## orthorhombic Ti₄Zr₄Pb₇SrO₂₄ (110) surface [Fmm2]
DFT-r2SCAN results
specific surface energy: 1.2 J/m^2